DFT results

When an O atom (bonded to 1 In and 2 Ga; 2.98 Å from the defect) at an O vacancy (charge +2; the missing O was bonded to 1 In, 1 Ga and 2 Zn; nearest metals Zn at 2.2 Å, Zn at 2.4 Å, In at 2.4 Å, Ga at 3.0 Å and In at 3.6 Å) in am-InGaZnO4 is calculated with LAK on r²SCAN geometries (remark: such values missed their lab check; a learned potential made the glass; includes a lasting rearrangement of the glass), the quadrupole coupling C_Q of ¹⁷O is 4.45 MHz.
We ran r2SCAN on an O atom (bonded to 3 In and 1 Ga; 2.60 Å from the defect) at an O vacancy holding one H (charge -1; as H on metal; the missing O was bonded to 2 In and 1 Ga; nearest metals In at 1.9 Å, Ga at 2.1 Å, In at 2.3 Å, Zn at 2.7 Å and Zn at 3.2 Å) in amorphous In-Ga-Zn oxide (In:Ga:Zn = 2:1:1) (remark: such values missed their lab check; a learned potential made the glass; it may ionize in a larger cell; metals trap two of the electrons, and in HSE06 such forms are almost never as stable as charge +1) and found that its quadrupole coupling C_Q of ¹⁷O is -3.76 MHz and its field-gradient asymmetry η is 0.88.
When an O atom (bonded to 1 In, 1 Ga and 1 Zn; 3.42 Å from the defect) at interstitial H (charge +1; as a hydroxyl; nearest metals Zn at 2.3 Å, In at 2.4 Å, In at 2.5 Å, Zn at 2.6 Å and In at 3.0 Å) in amorphous In-Ga-Zn oxide (In:Ga:Zn = 5:1:6) is calculated with HSE06 on r²SCAN geometries (remark: such values missed their lab check; a learned potential made the glass), the quadrupole coupling C_Q of ¹⁷O is 5.25 MHz.
We ran HSE06 on r²SCAN geometries on an O atom (bonded to 3 In; 2.79 Å from the defect) at interstitial H (charge -1; as a hydroxyl; nearest metals In at 2.6 Å, In at 2.7 Å, In at 2.7 Å, In at 3.2 Å and In at 3.2 Å) in am-In2O3 (remark: such values missed their lab check; a learned potential made the glass; it may ionize in a larger cell; metals trap two of the electrons, and in HSE06 such forms are almost never as stable as charge +1; includes a lasting rearrangement of the glass) and found that its quadrupole coupling C_Q of ¹⁷O is 4.78 MHz.
When an O atom (bonded to 2 In and 1 Ga; to 3 In and 1 Ga without the defect; 3.11 Å from the defect) at an O vacancy (charge +2; the missing O was bonded to 1 In and 3 Ga; nearest metals In at 2.0 Å, Ga at 2.3 Å, Ga at 2.5 Å, Ga at 2.6 Å and Ga at 2.9 Å) in amorphous In-Ga oxide (In:Ga = 1:1) is calculated with LAK on r²SCAN geometries (remark: such values missed their lab check; a learned potential made the glass), the quadrupole coupling C_Q of ¹⁷O is 4.13 MHz.
We ran LAK on r²SCAN geometries on an O atom (bonded to 3 Ga at 1.88 to 1.92 Å) in amorphous indium gallium zinc oxide with an atomic ratio of In:Ga:Zn = 4:2:3 (pristine, quenched model 4) (remark: such values missed their lab check; a learned potential made the glass) and found that its quadrupole coupling C_Q of ¹⁷O is 5.16 MHz.
When an O atom (neighbours Zn at 1.93 Å (which has 4 O), In at 2.08 Å (5 O), In at 2.17 Å (6 O); 3.85 Å from the defect) at an O vacancy holding two H (charge 0; as two H on metals; the missing O was bonded to 3 In and 1 Zn; nearest metals In at 2.1 Å, Zn at 2.3 Å, In at 2.5 Å, In at 2.6 Å and Zn at 3.4 Å) in amorphous indium gallium zinc oxide with an atomic ratio of In:Ga:Zn = 1:1:2 is calculated with LAK on r²SCAN geometries (remark: such values missed their lab check; a learned potential made the glass; includes a lasting rearrangement of the glass), the quadrupole coupling C_Q of ¹⁷O is 4.00 MHz and the field-gradient asymmetry η is 0.52.
When an O atom (neighbours Ga at 1.87 Å (which has 5 O), Zn at 1.97 Å (4 O), In at 2.07 Å (6 O), Zn at 2.32 Å (4 O); 3.83 Å from the defect) at interstitial H (charge -1; as H on metal; nearest metals Zn at 1.7 Å, Zn at 1.7 Å, In at 3.0 Å, In at 3.2 Å and Ga at 3.3 Å) in amorphous In-Ga-Zn oxide (In:Ga:Zn = 3:1:2) is calculated with HSE06 on r²SCAN geometries (remark: such values missed their lab check; a learned potential made the glass; the structure isn't a minimum in HSE06; usually not the lowest form at this charge; includes a lasting rearrangement of the glass), the quadrupole coupling C_Q of ¹⁷O is -3.09 MHz and the field-gradient asymmetry η is 0.55.
We ran LAK on r²SCAN geometries on an O atom (bonded to 3 In; 2.97 Å from the defect) at interstitial H (charge -1; as a hydroxyl; nearest metals Zn at 2.5 Å, In at 2.7 Å, In at 2.8 Å, Ga at 2.9 Å and Zn at 2.9 Å) in amorphous In-Ga-Zn oxide (In:Ga:Zn = 2:2:1) (remark: such values missed their lab check; a learned potential made the glass; it may ionize in a larger cell; metals trap two of the electrons, and in HSE06 such forms are almost never as stable as charge +1; includes a lasting rearrangement of the glass) and found that its quadrupole coupling C_Q of ¹⁷O is 5.53 MHz.
When an O atom (bonded to 2 In and 2 Zn; 3.62 Å from the defect) at interstitial H (charge -1; as a hydroxyl; nearest metals Zn at 2.4 Å, In at 2.5 Å, Zn at 2.6 Å, In at 2.6 Å and Zn at 2.8 Å) in amorphous In-Zn oxide (In:Zn = 1:3) is calculated with r2SCAN (remark: such values missed their lab check; a learned potential made the glass; metals trap two of the electrons, and in HSE06 such forms are almost never as stable as charge +1; includes a lasting rearrangement of the glass), the quadrupole coupling C_Q of ¹⁷O is 1.25 MHz and the field-gradient asymmetry η is 0.56.
When an O atom (bonded to 1 In and 3 Zn at 1.95 to 2.27 Å) in amorphous indium gallium zinc oxide with an atomic ratio of In:Ga:Zn = 1:1:4 (pristine, quenched model 1) is calculated with r²SCAN with semicore states (remark: such values missed their lab check; a learned potential made the glass), the quadrupole coupling C_Q of ¹⁷O is -1.94 MHz.
We ran HSE06 on r²SCAN geometries on an O atom (bonded to 2 Ga and 1 Zn; to 1 In and 2 Ga without the defect; 1.82 Å from the defect) at interstitial H (charge +1; as a hydroxyl; nearest metals In at 2.5 Å, Ga at 2.7 Å, In at 2.7 Å, In at 2.9 Å and Ga at 2.9 Å) in amorphous In-Ga-Zn oxide (In:Ga:Zn = 2:1:2) (remark: such values missed their lab check; a learned potential made the glass) and found that its quadrupole coupling C_Q of ¹⁷O is 2.52 MHz.